Simulation summary

When germanium at the platinum position in L12 CrPt$_3$ (with 4.17% germanium) is calculated with PBEsol, the a-axis length is 3.865 Å, the average bond length at the dopant site (12 nearest neighbors) is 2.720 Å and the per-atom volume change ΔV/V$_0$ is 0.236 %.
We ran r2SCAN on platinum at the chromium position in CrIr$_3$ (Pm-3m) (with 25% platinum) and found that its a-axis length is 3.824 Å, its average bond length at the dopant site (12 nearest neighbors) is 2.726 Å and its per-atom volume change ΔV/V$_0$ is 1.465 %.
When silicon at the antimony position (site 1 of 2) in Ba$_3$Sb$_2$O (Pbam) (site fraction 1/16) is calculated with r2SCAN, the a-axis length is 12.51 Å, the b-axis length is 12.77 Å, the lattice constant c is 5.112 Å, the mean separation between the doped site and its nearest neighbour (NN) is 2.625 Å and the per-atom volume change ΔV/V$_0$ is -0.653 %.
We ran r2SCAN on Cd$_5$S$_3$Se$_2$ (Immm) and found that its a-axis length is 3.918 Å, its b-axis length is 5.554 Å and its lattice constant c is 19.62 Å.
When Ba2Au6Ge3 (P-62m) is calculated with r2SCAN, the a-axis length is 7.964 Å, the lattice constant c is 4.657 Å, the mass density is 10.87 g/cc, the mean nearest-neighbor separation is 2.720 Å and the smallest interatomic separation is 2.563 Å.
We ran r2SCAN on K2ScTlBr6 (R3) and found that its a-axis length is 7.947 Å and its lattice constant c is 20.10 Å.
When FeCo$_3$ (P4/nmm) is calculated with r2SCAN, the a-axis length is 2.813 Å and the lattice constant c is 11.30 Å.
We ran r2SCAN on silicon at the indium position (next to 3 As and 1 Sb) in In$_8$As$_7$Sb (P-4m2) (site fraction 1/16) and found that its a-axis length is 8.693 Å, its lattice constant c is 6.148 Å, its average bond length at the dopant site (4 nearest neighbors) is 2.471 Å and its per-atom volume change ΔV/V$_0$ is -0.919 %.